When K2LiBP2 (C2/m) is calculated with DFT-PBEsol, the cell volume per atom is 23.8 A^3/atom.
When Co3RhTe4Br4 (R3m) is calculated with r2SCAN+rVV10 (remark: doubtful), the directional harmonic mean hole mass ⟨1/mh*⟩⁻¹ is 2.158 m_0.
When a UMn₄P₂(001) slab (P4₂/mnm, no. 136) (8.9 Å thick layer) is calculated with DFT-PBEsol (remark: doubtful), the surface formation energy is 3.06 J/m².
When Pb₂HfZrO₆ (R3̄, no. 148) is calculated with ωB97X (remark: doubtful: the step to a band edge, which was taken from another method's bands, may not hold here), the lowest photon energy hν with α ≥ 10 μm⁻¹ is 8.707 eV, the reflectance R at λ = 589 nm is 10.61 %, the refractive index at 589 nm is 1.966 and the refractive index at 193 nm is 2.190.
When strontium on the potassium site in K₂LiNiF₆ (Fm3̄m, no. 225) (on 1 of 6 sublattice sites) is calculated with DFT-r2SCAN, the electronic density of states near the Fermi level (within about 0.4 eV) is 0.155 states/eV per atom, the spin polarization near EF is -58.68 %, the total magnetic moment per cell is 6 Bohr magnetons and the max. atomic spin moment ms is 2.068 Bohr magnetons.
When Ti₂HfMoC₄ (C2/m, no. 12) is calculated with PET-OMAD-S (machine-learned potential), the cell volume per atom is 10.5 A^3/atom.
When a neutral S vacancy (site 1 of 7) in Nb2Mo2S7Se (Pm) (24-atom cell, from the pure elements) is calculated with PET-OMAD-S (machine-learned potential) (remark: doubtful: it includes the strain energy of another functional's geometry), the ΔEf is 2.98 eV.
We ran DFT-PBEsol on Mn₂Te₃ (P6₃/mcm, no. 193) and found that its net magnetic moment μ is 1.22 μ_B/atom.
When a neutral Al vacancy in ZrNbAl4 (F-43m) (24-atom cell, from the pure elements) is calculated with r2SCAN-L, the ΔEf is 0.87 eV.
We ran DFT (LDA) on a CsVCl₆(110) slab (F4̄3m, no. 216) (14.2 Å thick layer) and found that its conduction band minimum below the vacuum level is 6.29 eV.
We ran DFT-PBEsol on NbPd4 (I4/m) and found that its bulk modulus K is 218 GPa.
We ran DFT-PBEsol on Mg2AuZn3 (R-3m) and found that its electronic density of states near the Fermi level (within about 0.4 eV) is 0.251 states/eV per atom.